Calculations on sodium lanthanum oxide (Na<sub>3</sub>LaO<sub>3</sub>) (Pm-3m) with DFT-HSE06 yield a ΔH<sub>f</sub> of -2.1 eV/atom.
With r2SCAN+rVV10, we obtain for TlGe<sub>3</sub>SbTe<sub>5</sub> (R3m) a ΔH<sub>f</sub> of -0.1 eV/atom.
With r2SCAN+U, we obtain for LiFeGe2O6 (C2/c) a ΔH<sub>f</sub> of -1.9 eV/atom.
Calculations on tetragonal SrBi<sub>2</sub>Ta<sub>2</sub>O<sub>9</sub> with DFT-HSE06 yield a ΔH<sub>f</sub> of -2.4 eV/atom.
With r2SCAN+rVV10, we obtain for calcium titanium oxide (CaTi<sub>3</sub>O<sub>7</sub>) (Pnma) a ΔH<sub>f</sub> of -3.3 eV/atom.
With DFT-r2SCAN, we obtain for Hf4ZnN2 (Cmcm) a ΔH<sub>f</sub> of -1.2 eV/atom.
Calculations on RbLaSi(CN2)4 (I-4) with r2SCAN+rVV10 yield a ΔH<sub>f</sub> of -0.6 eV/atom.
With HSEsol, we obtain for Te<sub>2</sub>SeO<sub>7</sub> (Pmn2<sub>1</sub>) a ΔH<sub>f</sub> of -0.9 eV/atom.